Fr₂KYBr₆ (No. 225)
functional: DFT-HSE06
lattice parameter a: 11.89 Å
calculated density: 4.167 g/cm^3
average nearest-neighbor distance: 3.104 Å
closest atom–atom distance: 2.780 Å